formula	theory	remark	energy of the substitutional P above the most stable state of P there [eV]	energy of the pair of substitutional P and a vacancy on Rh sites above the most stable state of P there [eV]	energy of the P interstitial or interstitialcy above the most stable state of P there [eV]
phosphorus diffusion along the Σ5 (210)[001] symmetric tilt grain boundary in fcc rhodium	DFT (PBEsol)	the same calculation in r2SCAN missed its lab check	0.13	1.31	0.00